Crystal  Space group  Method  Remark  Result
Ni$_2$RuPtAl$_4$  #166  r2SCAN  elastically unstable  C$_{11}$ 301 GPa; C$_{12}$ 163 GPa; C$_{13}$ 118 GPa; C$_{33}$ 317 GPa; C$_{44}$ 11.8 GPa; C$_{14}$ -70.4 GPa
V$_8$W$_3$Al  #160  r2SCAN  -  C$_{11}$ 316 GPa; C$_{12}$ 191 GPa; C$_{13}$ 154 GPa; C$_{33}$ 324 GPa; C$_{44}$ 79.4 GPa; C$_{14}$ -3.4 GPa
ordered In$_{0.5}$Al$_{0.5}$F$_3$  #12  r²SCAN+rVV10  -  C$_{11}$ 222 GPa; C$_{12}$ 8.4 GPa; C$_{13}$ 125 GPa; C$_{22}$ 50.8 GPa; C$_{23}$ 5.8 GPa; C$_{33}$ 189 GPa
C9H8AgN5O3S2  P2_1  r²SCAN+rVV10  -  C$_{46}$ 1.3 GPa